{"formula": "HfMn2Ga5", "sg": "I4/mmm", "xc": "r²SCAN", "elastic stiffness constant C11 [GPa]": 189, "elastic stiffness constant C12 [GPa]": 43.1, "elastic stiffness constant C13 [GPa]": 61.6, "elastic stiffness constant C33 [GPa]": 182, "elastic stiffness constant C44 [GPa]": 72.5, "elastic stiffness constant C66 [GPa]": 69.1}
{"formula": "BaVSe3", "sg": "P21/m", "xc": "r2SCAN+rVV10", "Vzz(Ba) [×10²¹ V/m²]": 4.65, "EFG asymmetry (Ba)": 0.09, "unsigned quadrupole coupling constant (QCC) of Ba [MHz]": 26.5, "highest pure quadrupole resonance frequency of barium [MHz]": 13.3, "Vzz(V) [×10²¹ V/m²]": 7.85, "EFG asymmetry (V)": 0.00}